{"compound": "six-coordinate site of α-AlF3(01-12)", "system": "reaction Al(dmae)2* + F* → Al vacancy + AlF(dmae)2(g) (dmae = 2-dimethylaminoethoxide) at a top Al atom (originally bonded to 6 F), cell area 1.92 nm²", "method": "RPBE//r²SCAN+rVV10", "remark": "not checked against measurements; crowded by its periodic images", "etch product desorption energy [eV]": 1.29}
{"compound": "amorphous InGaZnO4", "system": "Zn atom (bonded to 3 O and 1 H; to 4 O without the defect; 1.74 Å from the defect) at interstitial H (charge -1; as H on metal; nearest metals Ga at 1.7 Å, Zn at 1.7 Å, Ga at 3.0 Å, In at 3.3 Å and Ga at 3.4 Å)", "method": "HSE06 on r²SCAN geometries", "remark": "such values missed their lab check; a learned potential made the glass; the structure isn't a minimum in HSE06; usually not the lowest form at this charge", "⁶⁷Zn quadrupole coupling C_Q (eQV_zz/h) [MHz]": -19.5}
{"compound": "AlCl3 on fluorinated α-Al2O3(0001) with 5.1 nm⁻² terminal F and 5.1 nm⁻² bridging F", "system": "adsorbed without dissociation, 0.73/nm²", "method": "ωB97M-V//r²SCAN+rVV10", "remark": "not checked against measurements; counts from the monomer, though the vapour can be largely dimers", "adsorption energy, defined as E(adsorbate/surface) − E(surface) − E(free adsorbate) [eV]": -1.57}
{"compound": "hydroxylated m-ZrO2(-111) with 4.5 × 10¹⁴ bridging OH/cm²", "system": "reaction [C4H9S]* + Ru(tmm)(CO)3 → [C4H9S]Ru(tmm)(CO)2* + CO (Ru(tmm)(CO)3 = tricarbonyl(trimethylenemethane)ruthenium) at a full inhibitor layer of butanethiol (bound by BuSH + OH* → C4H9S* + H2O; 3.0 per nm²), supercell area of 1.33 nm²", "method": "ωB97M-V//r²SCAN+rVV10", "remark": "not checked against measurements", "reaction energy to the adsorbed products, relative to the separated reactants [eV]": -0.17, "reaction energy between isolated reactants and isolated products [eV]": 0.01}
{"compound": "bare Mo(110) surface", "system": "Cl atom (in Cl3Mo; bonded to Mo, and to Mo of the surface) of the adsorbed product of the step MoCl4* → MoCl3* + Cl* (earlier: MoCl5 dissociates at its bond to Cl), adsorbed at a surface density of 0.89 × 10¹⁴ per cm²", "method": "r²SCAN ΔSCF on r²SCAN+rVV10 geometries", "remark": "its lab check passed, but had no case like this; the product may have lower forms", "chlorine 2p3/2 electron binding energy below the Fermi level after calibration against a single experimental peak [eV]": 198.61}
{"compound": "adsorbate-free Si(001)-(2x1)", "system": "band of the skeletal bend at C bonded to four Si (mixed with the C-Si stretch of SiH3 bonded to C; one mode per cell) at the reacting site after the step SiH4(g) → SiH3* + H* (at the two atoms of one dimer (bare Si and bare C)), simulation cell of 2.4 nm²", "method": "rev-vdW-DF2", "remark": "the product may have lower forms", "wave number (harmonic) [cm-1]": 723}
{"compound": "CHC adsorbed on the Si-terminated CoSi2(111) surface", "method": "r²SCAN+rVV10//rev-vdW-DF2", "remark": "the same calculation in rev-vdW-DF2 missed its lab check", "formation energy relative to CH4(g) and H2(g) [eV]": 3.45}
{"compound": "amorphous Si3N4 with surface densities of 4.3 NH2 and 4.3 NH per nm²", "system": "reaction N-H* + Ru(tmm)(CO)3 → N-Ru(CO)3(tmm·H)* (Ru(tmm)(CO)3 = tricarbonyl(trimethylenemethane)ruthenium) at a full inhibitor layer of butylamine (bound by BuNH2 → C4H11N*; 1.7 per nm²), 1.16 nm² supercell, gas pressure 10 Pa", "method": "transition-state theory on rev-vdW-DF2//r²SCAN+rVV10", "remark": "not checked against measurements; a higher saddle may lie on the way; an unconfirmed saddle; its edge-sharing tetrahedra may be unusually reactive; one patch of a glass that a learned potential made; other bonds change too; the slab has a lower form; with estimated vibrations", "log10 of the back-reaction rate constant in s⁻¹ at 250 °C": -0.6}